Computed values

When an In atom (neighbours O at 2.05, 2.08, 2.11, 2.20 and 2.25 Å; nearest metal Zn at 3.01 Å; 4.55 Å from the defect) at an O vacancy (charge +1; the missing O was bonded to 3 In and 1 Ga; nearest metals In at 1.8 Å, Ga at 2.0 Å, In at 2.5 Å, In at 2.6 Å and Zn at 3.2 Å) in low-density a-InGaZnO$_4$ (ρ = 5.53 g/cm³) is calculated with LAK on r2SCAN geometries (remark: a learned potential made the glass; this form is never the stable one in HSE06), the spin-up minus spin-down s-electron count in the atomic PAW sphere is 0.001 electrons, the p-orbital spin population in the atom's PAW sphere is 0.000 electrons and the d spin density integrated over the atom's PAW sphere is 0.000 electrons.